{"compound": "C16H12O2S", "space_group": "P-1, No. 2", "method": "r2SCAN+rVV10 shifted to the HSE06 gap", "direct absorption edge (α = 1 μm⁻¹) [eV]": 3.56, "computed blueshift of the absorption onset from the bandgap [eV]": 0.12, "direct absorption edge (α = 10 μm⁻¹) [eV]": 3.56, "α_dir(589 nm) [per μm]": 0.00, "ideal solar cell efficiency η (thickness L = 0.5 μm, direct absorption) [%]": 1.0}
{"compound": "Re2PCl13", "space_group": "P21/m", "method": "r2SCAN+rVV10 shifted to the HSE06 gap", "direct absorption edge (α = 1 μm⁻¹) [eV]": 2.85, "computed blueshift of the absorption onset from the bandgap [eV]": 0.08, "direct absorption edge (α = 10 μm⁻¹) [eV]": 3.64, "α_dir(589 nm) [per μm]": 0.00, "ideal solar cell efficiency η (thickness L = 0.5 μm, direct absorption) [%]": 6.1}
{"compound": "NaCaLaF6", "space_group": "P3, No. 143", "method": "r2SCAN shifted to the HSE06 gap", "direct absorption edge (α = 1 μm⁻¹) [eV]": 9.74, "computed blueshift of the absorption onset from the bandgap [eV]": 0.09, "direct absorption edge (α = 10 μm⁻¹) [eV]": 9.89, "α_dir(589 nm) [per μm]": 0.00, "ideal solar cell efficiency η (thickness L = 0.5 μm, direct absorption) [%]": 0.0}
{"compound": "C10H12BrNO3", "space_group": "P21", "method": "r2SCAN+rVV10 shifted to the HSE06 gap", "direct absorption edge (α = 1 μm⁻¹) [eV]": 4.39, "computed blueshift of the absorption onset from the bandgap [eV]": 0.00, "direct absorption edge (α = 10 μm⁻¹) [eV]": 4.65, "α_dir(589 nm) [per μm]": 0.00, "ideal solar cell efficiency η (thickness L = 0.5 μm, direct absorption) [%]": 0.0}
{"compound": "Cs2Cu2NiF6", "space_group": "C2/m", "method": "r2SCAN+U shifted to the HSE06 gap", "direct absorption edge (α = 1 μm⁻¹) [eV]": 3.52, "computed blueshift of the absorption onset from the bandgap [eV]": 0.25, "direct absorption edge (α = 10 μm⁻¹) [eV]": 3.83, "α_dir(589 nm) [per μm]": 0.00, "ideal solar cell efficiency η (thickness L = 0.5 μm, direct absorption) [%]": 1.4}
{"compound": "Co(H2PO4)2·2H2O", "space_group": "P2_1/c, No. 14", "method": "r2SCAN+U+rVV10 shifted to the HSE06 gap", "direct absorption edge (α = 1 μm⁻¹) [eV]": 5.59, "computed blueshift of the absorption onset from the bandgap [eV]": 0.47, "direct absorption edge (α = 10 μm⁻¹) [eV]": 7.51, "α_dir(589 nm) [per μm]": 0.00, "ideal solar cell efficiency η (thickness L = 0.5 μm, direct absorption) [%]": 0.0}
{"compound": "C12H22N4O10", "space_group": "P-1, No. 2", "method": "r2SCAN+rVV10 shifted to the HSE06 gap", "direct absorption edge (α = 1 μm⁻¹) [eV]": 6.21, "computed blueshift of the absorption onset from the bandgap [eV]": 0.25, "direct absorption edge (α = 10 μm⁻¹) [eV]": 6.50, "α_dir(589 nm) [per μm]": 0.00, "ideal solar cell efficiency η (thickness L = 0.5 μm, direct absorption) [%]": 0.0}
{"compound": "Rb4B9S9", "space_group": "P-1, No. 2", "method": "r2SCAN shifted to the HSE06 gap", "direct absorption edge (α = 1 μm⁻¹) [eV]": 4.20, "computed blueshift of the absorption onset from the bandgap [eV]": 0.14, "direct absorption edge (α = 10 μm⁻¹) [eV]": 4.45, "α_dir(589 nm) [per μm]": 0.00, "ideal solar cell efficiency η (thickness L = 0.5 μm, direct absorption) [%]": 0.0}
{"compound": "Li2NpHfO6", "space_group": "P2_1/c, No. 14", "method": "r2SCAN shifted to the HSE06 gap", "direct absorption edge (α = 1 μm⁻¹) [eV]": 4.61, "computed blueshift of the absorption onset from the bandgap [eV]": 0.67, "direct absorption edge (α = 10 μm⁻¹) [eV]": 4.80, "α_dir(589 nm) [per μm]": 0.00, "ideal solar cell efficiency η (thickness L = 0.5 μm, direct absorption) [%]": 0.0}
{"compound": "CsCu2SbCl6", "space_group": "R-3", "method": "r2SCAN+rVV10 shifted to the HSE06 gap", "direct absorption edge (α = 1 μm⁻¹) [eV]": 3.51, "computed blueshift of the absorption onset from the bandgap [eV]": 0.19, "direct absorption edge (α = 10 μm⁻¹) [eV]": 3.66, "α_dir(589 nm) [per μm]": 0.00, "ideal solar cell efficiency η (thickness L = 0.5 μm, direct absorption) [%]": 1.1}
{"compound": "Pb2CrUO6", "space_group": "C2/m", "method": "r2SCAN+U shifted to the HSE06 gap", "direct absorption edge (α = 1 μm⁻¹) [eV]": 3.22, "computed blueshift of the absorption onset from the bandgap [eV]": 0.36, "direct absorption edge (α = 10 μm⁻¹) [eV]": 3.93, "α_dir(589 nm) [per μm]": 0.00, "ideal solar cell efficiency η (thickness L = 0.5 μm, direct absorption) [%]": 2.7}
{"compound": "Rb3Ac2BiSe6", "space_group": "C2/m, No. 12", "method": "r2SCAN shifted to the HSE06 gap with spin–orbit coupling", "direct absorption edge (α = 1 μm⁻¹) [eV]": 2.78, "computed blueshift of the absorption onset from the bandgap [eV]": 0.02, "direct absorption edge (α = 10 μm⁻¹) [eV]": 2.78, "α_dir(589 nm) [per μm]": 0.00, "ideal solar cell efficiency η (thickness L = 0.5 μm, direct absorption) [%]": 7.4}
{"compound": "K2Cr2O7", "space_group": "C2/c, No. 15", "method": "r2SCAN shifted to the HSE06 gap", "direct absorption edge (α = 1 μm⁻¹) [eV]": 4.25, "computed blueshift of the absorption onset from the bandgap [eV]": 0.02, "direct absorption edge (α = 10 μm⁻¹) [eV]": 4.34, "α_dir(589 nm) [per μm]": 0.00, "ideal solar cell efficiency η (thickness L = 0.5 μm, direct absorption) [%]": 0.0}
{"compound": "SrP8N14", "space_group": "Cmcm, No. 63", "method": "r2SCAN shifted to the HSE06 gap", "direct absorption edge (α = 1 μm⁻¹) [eV]": 6.10, "computed blueshift of the absorption onset from the bandgap [eV]": 0.52, "direct absorption edge (α = 10 μm⁻¹) [eV]": 6.56, "α_dir(589 nm) [per μm]": 0.00, "ideal solar cell efficiency η (thickness L = 0.5 μm, direct absorption) [%]": 0.0}
{"compound": "K3LaTb2Se6", "space_group": "C2/m, No. 12", "method": "r2SCAN+rVV10 shifted to the HSE06 gap", "remark": "4f levels left out", "direct absorption edge (α = 1 μm⁻¹) [eV]": 3.38, "computed blueshift of the absorption onset from the bandgap [eV]": 0.58, "direct absorption edge (α = 10 μm⁻¹) [eV]": 3.53, "α_dir(589 nm) [per μm]": 0.00, "ideal solar cell efficiency η (thickness L = 0.5 μm, direct absorption) [%]": 1.6}
{"compound": "Rb2EuI4", "space_group": "Pbam", "method": "r2SCAN+rVV10 shifted to the HSE06 gap", "direct absorption edge (α = 1 μm⁻¹) [eV]": 3.56, "computed blueshift of the absorption onset from the bandgap [eV]": 0.13, "direct absorption edge (α = 10 μm⁻¹) [eV]": 7.00, "α_dir(589 nm) [per μm]": 0.00, "ideal solar cell efficiency η (thickness L = 0.5 μm, direct absorption) [%]": 1.1}
{"compound": "SrMgP3O2N5", "space_group": "P21/c", "method": "r2SCAN shifted to the HSE06 gap", "direct absorption edge (α = 1 μm⁻¹) [eV]": 6.27, "computed blueshift of the absorption onset from the bandgap [eV]": 0.66, "direct absorption edge (α = 10 μm⁻¹) [eV]": 6.76, "α_dir(589 nm) [per μm]": 0.00, "ideal solar cell efficiency η (thickness L = 0.5 μm, direct absorption) [%]": 0.0}
{"compound": "MgIn2VO6", "space_group": "P1", "method": "r2SCAN+U shifted to the HSE06 gap", "direct absorption edge (α = 1 μm⁻¹) [eV]": 2.83, "computed blueshift of the absorption onset from the bandgap [eV]": 0.17, "direct absorption edge (α = 10 μm⁻¹) [eV]": 4.55, "α_dir(589 nm) [per μm]": 0.00, "ideal solar cell efficiency η (thickness L = 0.5 μm, direct absorption) [%]": 5.0}
{"compound": "Cs2KCa2Br7", "space_group": "I4/mmm, No. 139", "method": "r2SCAN+rVV10 shifted to the HSE06 gap", "direct absorption edge (α = 1 μm⁻¹) [eV]": 5.67, "computed blueshift of the absorption onset from the bandgap [eV]": 0.26, "direct absorption edge (α = 10 μm⁻¹) [eV]": 6.36, "α_dir(589 nm) [per μm]": 0.00, "ideal solar cell efficiency η (thickness L = 0.5 μm, direct absorption) [%]": 0.0}
{"compound": "KHgBrF2", "space_group": "P2_1/m, No. 11", "method": "r2SCAN+rVV10 shifted to the HSE06 gap", "direct absorption edge (α = 1 μm⁻¹) [eV]": 3.95, "computed blueshift of the absorption onset from the bandgap [eV]": 0.26, "direct absorption edge (α = 10 μm⁻¹) [eV]": 4.62, "α_dir(589 nm) [per μm]": 0.00, "ideal solar cell efficiency η (thickness L = 0.5 μm, direct absorption) [%]": 0.1}
{"compound": "Ba2YCu2InO7", "space_group": "P4/mmm, No. 123", "method": "r2SCAN shifted to the HSE06 gap", "direct absorption edge (α = 1 μm⁻¹) [eV]": 3.18, "computed blueshift of the absorption onset from the bandgap [eV]": 0.50, "direct absorption edge (α = 10 μm⁻¹) [eV]": 3.21, "α_dir(589 nm) [per μm]": 0.00, "ideal solar cell efficiency η (thickness L = 0.5 μm, direct absorption) [%]": 2.5}
{"compound": "RbAuCl2", "space_group": "R-3m", "method": "r2SCAN shifted to the HSE06 gap with spin–orbit coupling", "direct absorption edge (α = 1 μm⁻¹) [eV]": 5.42, "computed blueshift of the absorption onset from the bandgap [eV]": 0.72, "direct absorption edge (α = 10 μm⁻¹) [eV]": 5.83, "α_dir(589 nm) [per μm]": 0.00, "ideal solar cell efficiency η (thickness L = 0.5 μm, direct absorption) [%]": 0.0}
{"compound": "CmOI", "space_group": "P4/nmm", "method": "r2SCAN+rVV10 shifted to the HSE06 gap", "direct absorption edge (α = 1 μm⁻¹) [eV]": 4.53, "computed blueshift of the absorption onset from the bandgap [eV]": 0.10, "direct absorption edge (α = 10 μm⁻¹) [eV]": 4.95, "α_dir(589 nm) [per μm]": 0.00, "ideal solar cell efficiency η (thickness L = 0.5 μm, direct absorption) [%]": 0.0}
{"compound": "Na3(CO3)Cl", "space_group": "R-3c, No. 167", "method": "r2SCAN shifted to the HSE06 gap", "direct absorption edge (α = 1 μm⁻¹) [eV]": 7.23, "computed blueshift of the absorption onset from the bandgap [eV]": 1.17, "direct absorption edge (α = 10 μm⁻¹) [eV]": 8.06, "α_dir(589 nm) [per μm]": 0.00, "ideal solar cell efficiency η (thickness L = 0.5 μm, direct absorption) [%]": 0.0}